Calculated properties

AgCu4NiBi2 (No. 6) by LDA => computed band gap 0.00 eV
HfZr2NbS8 (C222) by LDA (remark: doubtful: it includes the strain energy of another functional's geometry) => energy of formation -1.44 eV/atom